Calculated properties

an interstitial O2 molecule in amorphous InGaZnO4 (cooled at 3 K/ps), charge -2, as a peroxide ion, with O bonded to In at 2.19 Å, In at 2.22 Å, and O bonded to Zn at 2.10 Å, Zn at 2.19 Å, In at 2.27 Å
functional: DFT (r2SCAN)
remark: a learned potential made the glass
O-O bond length: 1.482 Å
highest harmonic wavenumber of the defect's atoms, with the host held: 857 cm-1
mean Bader charge of that O: -0.70 e